First-principles data

| formula | space group | system | theory | remark | result |
|---|---|---|---|---|---|
| BaSrMgTaO₆ | F4̄3m, cubic | - | TM | - | density of states within about 0.4 eV of the Fermi level 0.674 states/eV per atom |
| ScZn₂Ga₂ | I4/mmm, tetragonal | - | HSE06 | - | density of states within about 0.4 eV of the Fermi level 0.200 states/eV per atom |
| YAlGe | I4/mmm, tetragonal | Hf_Y, sublattice concentration 1/10 | HISS | - | density of states within about 0.4 eV of the Fermi level 0.331 states/eV per atom |
| Hf₂Cr₃Al | R3̄m, rhombohedral | Ge_Al, sublattice concentration 1/4 | r²SCAN | - | density of states within about 0.4 eV of the Fermi level 1.020 states/eV per atom |
| La₆Al₂O | Fm3̄m, cubic | Al_La×, supercell size: 36 atoms | r2SCAN+SOC | - | density of states within about 0.4 eV of the Fermi level 0.932 states/eV per atom |
| Mg₂Au₄CuSn | R3̄m, rhombohedral | v_Mg×, supercell size: 32 atoms | r²SCAN | - | density of states within about 0.4 eV of the Fermi level 0.287 states/eV per atom |
| MgTiPd | P4/nmm | neutral Pd-on-Ti antisite, 54-atom cell | r2SCAN+rVV10 | - | density of states within about 0.4 eV of the Fermi level 0.532 states/eV per atom |
| PtCu6Zn | P4/mmm | - | r2SCAN+SOC | - | density of states within about 0.4 eV of the Fermi level 0.271 states/eV per atom |
| Ti₄AuSbN₂ | P6̄m2, hexagonal | - | r2SCAN+SOC | - | density of states within about 0.4 eV of the Fermi level 0.665 states/eV per atom |
| CrRh₃ | Pm3̄m, cubic | Fe_Cr, sublattice concentration 1/8 | GGA-PBEsol | - | density of states within about 0.4 eV of the Fermi level 0.987 states/eV per atom; spin polarisation near the Fermi level 29.37 %; net spin moment of the cell 11.21 μB; largest spin moment on one atom 2.923 μB |
| Ti₅Al₂C₂N | R3̄m, rhombohedral | Sn_Ti (next to 3 C), sublattice concentration 1/20 | HSE06 | - | density of states within about 0.4 eV of the Fermi level 0.293 states/eV per atom |
| ordered PtS₁.₂₅Te₀.₇₅ | Pm, monoclinic | v_S× (site 5 of 5), supercell size: 24 atoms | r2SCAN+rVV10 | - | density of states within about 0.4 eV of the Fermi level 0.289 states/eV per atom |
| La₂Co₃CuAs₄ | P4̄m2, tetragonal | - | HSE06 | - | density of states within about 0.4 eV of the Fermi level 0.247 states/eV per atom; spin polarisation near the Fermi level 2.72 %; largest spin moment on one atom 1.977 μB |
| Ti₂CF₂ | - | v_Ti× in a sheet, supercell size: 45 atoms | r2SCAN+D3(BJ)-ATM | - | density of states within about 0.4 eV of the Fermi level 0.301 states/eV per atom |
| BaMoO₃ | P6₃/mmc, hexagonal | v_O× (site 1 of 2), supercell size: 40 atoms | r²SCAN | - | density of states within about 0.4 eV of the Fermi level 0.439 states/eV per atom |
| Pt₃TeSSe₄ | P3, trigonal | Pt_Se× (site 2 of 2), supercell size: 27 atoms | HSE12s | - | density of states within about 0.4 eV of the Fermi level 0.155 states/eV per atom |
| Sr₂CuO₂BrI | I4mm, tetragonal | - | BEEF-vdW | - | density of states within about 0.4 eV of the Fermi level 0.201 states/eV per atom |
| Ta₂Si | I4/mcm, tetragonal | In_Si, sublattice concentration 1/8 | AM05 | - | density of states within about 0.4 eV of the Fermi level 0.603 states/eV per atom |
| La₃Rh₂PtSn₃ | P31m, trigonal | v_Sn×, supercell size: 27 atoms | BEEF-vdW | - | density of states within about 0.4 eV of the Fermi level 0.586 states/eV per atom |
| HfNbWC3 | P3m1 | - | LDA | - | density of states within about 0.4 eV of the Fermi level 0.340 states/eV per atom |
| Ca₂PdAu₃In₂ | P3m1, trigonal | v_Au× (next to 1 Au, 4 Ca, 3 In and 3 Pd), supercell size: 32 atoms | HSE06 | - | density of states within about 0.4 eV of the Fermi level 0.386 states/eV per atom |
| Hf₂WPt | Cmmm, orthorhombic | - | LDA | - | density of states within about 0.4 eV of the Fermi level 0.661 states/eV per atom |
| orthorhombic Cu₂GeSe₃ | - | - | PBEsol+D3(BJ) | - | density of states within about 0.4 eV of the Fermi level 0.214 states/eV per atom |
| Ta₆InSn | Pm3̄, cubic | - | r²SCAN | - | density of states within about 0.4 eV of the Fermi level 1.071 states/eV per atom |
| PtAu8Ag6 | R-3 | neutral Pt-on-Au antisite (next to 5 Ag, 7 Au and 1 Pt), 30-atom cell | vdW-DF2 | - | density of states within about 0.4 eV of the Fermi level 0.288 states/eV per atom |
| MoSi2-type Au₂Al | - | Fe_Al, sublattice concentration 1/9 | GGA-PBEsol | - | density of states within about 0.4 eV of the Fermi level 0.303 states/eV per atom; spin polarisation near the Fermi level -17.35 %; net spin moment of the cell 3.396 μB; largest spin moment on one atom 3.091 μB |
| rock-salt NbC | Fm-3m | N substituting for C, 12.5% N | GGA-PBEsol | - | density of states within about 0.4 eV of the Fermi level 0.324 states/eV per atom |
| ordered Hf₀.₂₅Ti₀.₇₅N | I4/mmm, tetragonal | - | OFR2 | - | density of states within about 0.4 eV of the Fermi level 0.439 states/eV per atom |
| Cu₇Zn₂Ga₂ | Imm2, orthorhombic | - | GGA-PBEsol | - | density of states within about 0.4 eV of the Fermi level 0.273 states/eV per atom |
| Y₄IrSi₇ | P6̄m2, hexagonal | middle dopant pair | HSE06 | doubtful | density of states within about 0.4 eV of the Fermi level 0.293 states/eV per atom |
| Sc₃SiC | Pm3̄m, cubic | - | r2SCAN+D3(BJ) | - | density of states within about 0.4 eV of the Fermi level 0.416 states/eV per atom |
| MgYAu₂ | Fm3̄m, cubic | Ni_Au, sublattice concentration 1/16 | OFR2 | - | density of states within about 0.4 eV of the Fermi level 0.545 states/eV per atom |